Computed values

CoGaMn2(001) surface [No. 44] by the study of adsorption in BEEF-vdW (on RPBE's structures) → spread of the adsorption energy of O over BEEF-vdW's ensemble 0.26 eV, spread of the adsorption energy of N over BEEF-vdW's ensemble 0.32 eV, spread of the adsorption energy of N less that of O over BEEF-vdW's ensemble 0.30 eV
CrB-type NiZr(010) surface by the study of adsorption in BEEF-vdW (on RPBE's structures) → spread of the adsorption energy of O over BEEF-vdW's ensemble 0.27 eV
half-Heusler LuPtSb(110) surface by the study of adsorption in BEEF-vdW (on RPBE's structures) → spread of the adsorption energy of O over BEEF-vdW's ensemble 0.44 eV, spread of the adsorption energy of OOH over BEEF-vdW's ensemble 0.45 eV, spread of the adsorption energy of O less that of OOH over BEEF-vdW's ensemble 0.24 eV
Al2B6Sc(0001) surface [No. 191], slab: large by the study of adsorption in BEEF-vdW (on RPBE's structures) → spread of the adsorption energy of O over BEEF-vdW's ensemble 0.37 eV
gupeiite (Fe3Si), (110) facet by the study of adsorption in BEEF-vdW (on RPBE's structures) → spread of the adsorption energy of O over BEEF-vdW's ensemble 0.21 eV
PtTe2 [P-3m1], (0001) surface by the study of adsorption in BEEF-vdW (on RPBE's structures) → spread of the adsorption energy of O over BEEF-vdW's ensemble 0.07 eV, spread of the adsorption energy of OOH over BEEF-vdW's ensemble 0.36 eV, spread of the adsorption energy of O less that of OOH over BEEF-vdW's ensemble 0.30 eV
Fe4Ga2Rh(0001) surface [No. 166], slab: large by the study of adsorption in BEEF-vdW (on RPBE's structures) → spread of the adsorption energy of O over BEEF-vdW's ensemble 0.19 eV
N4ScZr3(100) surface [No. 221] by the study of adsorption in BEEF-vdW (on RPBE's structures) → spread of the adsorption energy of O over BEEF-vdW's ensemble 0.38 eV
Pd2Te(100) surface [No. 62], slab: large by the study of adsorption in BEEF-vdW (on RPBE's structures) → spread of the adsorption energy of O over BEEF-vdW's ensemble 0.40 eV
HfN4Ta2(201) surface [No. 12], slab: large by the study of adsorption in BEEF-vdW (on RPBE's structures) → spread of the adsorption energy of O over BEEF-vdW's ensemble 0.41 eV
Ir2Mg(10-12) surface [No. 194] by the study of adsorption in BEEF-vdW (on RPBE's structures) → spread of the adsorption energy of O over BEEF-vdW's ensemble 0.28 eV, spread of the adsorption energy of CO over BEEF-vdW's ensemble 0.12 eV, spread of the adsorption energy of O less that of CO over BEEF-vdW's ensemble 0.33 eV
Co2InSn(110) surface [No. 225] by the study of adsorption in BEEF-vdW (on RPBE's structures) → spread of the adsorption energy of O over BEEF-vdW's ensemble 0.35 eV
MoW(010) surface [No. 65] by the study of adsorption in BEEF-vdW (on RPBE's structures) → spread of the adsorption energy of O over BEEF-vdW's ensemble 0.17 eV, spread of the adsorption energy of N over BEEF-vdW's ensemble 0.15 eV, spread of the adsorption energy of N less that of O over BEEF-vdW's ensemble 0.20 eV
Pd5SiZr(112) surface [No. 123], slab: large by the study of adsorption in BEEF-vdW (on RPBE's structures) → spread of the adsorption energy of O over BEEF-vdW's ensemble 0.17 eV
Fe11Si5 [Pm-3m], (110) surface by the study of adsorption in BEEF-vdW (on RPBE's structures) → spread of the adsorption energy of O over BEEF-vdW's ensemble 0.25 eV
MnFeAs [P-62m], (11-21) surface by the study of adsorption in BEEF-vdW (on RPBE's structures) → spread of the adsorption energy of O over BEEF-vdW's ensemble 0.27 eV
rock-salt LaSb [Fm-3m], (100) surface, slab: large by the study of adsorption in BEEF-vdW (on RPBE's structures) → spread of the adsorption energy of O over BEEF-vdW's ensemble 0.32 eV
CrSi2-type Ge2Ta(11-21) surface by the study of adsorption in BEEF-vdW (on RPBE's structures) → spread of the adsorption energy of O over BEEF-vdW's ensemble 0.23 eV
Cu3O12Ru4(100) surface [No. 204] by the study of adsorption in BEEF-vdW (on RPBE's structures) → spread of the adsorption energy of O over BEEF-vdW's ensemble 0.21 eV, spread of the adsorption energy of OOH over BEEF-vdW's ensemble 0.34 eV, spread of the adsorption energy of O less that of OOH over BEEF-vdW's ensemble 0.19 eV